First-principles data

Task: estimate the PBEsol result for Ru3ZnSiGe (I4/mmm, no. 139) (remark: doubtful: the cell and its end members may not have kept one structure).
Answer: energy of mixing from Ru3ZnSi2 and Ru3ZnGe2 in the P4/mmm structure 12.79 meV/atom